Compound; Space group; System; Theory; Remark; Result
polar o-phase (Pca21) Hf₀.₅Zr₀.₅O₂ (111) layer between two grounded Pt (111) contacts; -; 6 cation planes thick, ordered alloy, fcc Pt strained to fit the film, abrupt single-domain model, polarization counted from cubic fluorite, with 1/2 O removed and 1/2 N added for each outermost cation at its top interface, polarized toward the top interface; r2SCAN+rVV10; "not checked against measurements; an electrode reconstructed; an energy is sensitive to the k-mesh; an electrode reconstructed in the reference capacitor; includes any change in the interface's reconstruction"; energy change from the stoichiometric interface (relative to O2 and N2 at 0 K, uncorrected) 3.43 eV per O replaced
MoP; P-6m2; K migration by the vacancy mechanism, on Mo's site, paired with a vacancy of Mo; r2SCAN; a structure wasn't relaxed in its final electronic state; "Bader charge on K at the saddle point 0.57 e; m_K at the TS 0.01 μ_B; defect relaxation volume in the saddle-point configuration 18.7 Å³; minimum K-P distance at the transition state 2.59 Å; minimum K-Mo distance at the transition state 3.17 Å"
a-AlOF; -; ligand transfer F* + Ga(CH3)3 → CH3* + GaF(CH3)2, which hands CH3 to a top Al atom (originally bonded to 4 F and 2 O), 1.39 nm² cell; RPBE//r2SCAN+rVV10; "not checked against measurements; one site of one small amorphous model; the starting site has a lower form"; energy of the deepest minimum found relative to the separated reactants -0.73 eV
gaseous PPhCl2; -; name: dichloro(phenyl)phosphine; G0W0@ωB97X-D3(BJ)//ωB97X-D3(BJ); -; "electron binding energy of occupied level 7, numbered downward from the highest with degenerate levels taken together 12.8 eV; electron binding energy of occupied level 8, numbered downward from the highest with degenerate levels taken together 13.1 eV; electron binding energy of occupied level 9, numbered downward from the highest with degenerate levels taken together 13.3 eV; electron binding energy of occupied level 10, numbered downward from the highest with degenerate levels taken together 14.5 eV; electron binding energy of occupied level 11, numbered downward from the highest with degenerate levels taken together 14.6 eV; electron binding energy of occupied level 12, numbered downward from the highest with degenerate levels taken together 15.0 eV"
bare tetragonal SrTiO3(001), TiO2-ended; -; ordered monolayer of the phosphonic acid C4H11O3P (R-PO(OH)2 → RPO3H* + H*, R = butyl, H* on a surface anion), 3.3 molecules per nm², 1 per cell; r2SCAN+rVV10 on rev-vdW-DF2 geometries; not checked against measurements; energy change per molecule on reaction of the gas with the uncoated surface (negative if energy is released) -3.73 eV
the reaction MoCl5* → MoCl4* + Cl* on Mo/Si-terminated tetragonal MoSi2(110); -; -; harmonic transition-state theory on rev-vdW-DF2; this method missed its lab check on barriers; "log10(kf/s⁻¹) at 200 °C 8.6; log10(kf/s⁻¹) at 300 °C 9.3; log10(kf/s⁻¹) at 400 °C 9.9; base-10 logarithm of the per-site reverse rate constant in s⁻¹ at 300 °C and unit coverages 4.1; log10 of the reactive sticking probability at 300 °C 0.0"
amorphous InGaO_x (In/Ga = 3/1); -; "In atom (neighbours O at 2.05, 2.08, 2.12, 2.17 and 2.18 Å; nearest metal In at 3.25 Å; 2.64 Å from the defect) at an O vacancy (charge +2; the missing O was bonded to 4 In; nearest metals In at 2.5 Å, In at 2.6 Å, In at 2.7 Å, In at 2.8 Å and Ga at 2.9 Å)"; r2SCAN ΔSCF; "not checked against measurements; a learned potential made the glass; without the cell's charged background, about 0.2 eV higher per unit of positive charge"; ΔEB(In 3d) with respect to the pristine-film In average 0.18 eV
reaction Ir(EtCp)(chd)* → Ir(chd)* + (EtCp)* on Ir(111) precovered with 7.4 O per nm²; -; 1.61 nm² cell, chd: 1,3-cyclohexadiene; rev-vdW-DF2; "this method missed its lab check on clean surfaces' barriers; includes a transfer of charge that depends on the cell, and is probably overstated; an adsorbed state may be short-lived; only an estimate, as no saddle converged"; forward barrier Ea,fwd, referenced to the adsorbed reactant 0.67 eV